Simulation summary

Task: estimate the SevenNet-0 (machine-learned potential) result for Ta8VN9 (space group R3m) (close pair) (remark: doubtful: the cell, or its vacuum, may be too small for this result).
Answer: interaction energy of the pair (negative for attraction) -0.138 eV

Q: What does PET-OMAD-S (machine-learned potential) give for SrIr2Ge2 (space group I4/mmm)?
A: The formation energy is -0.66 eV per atom.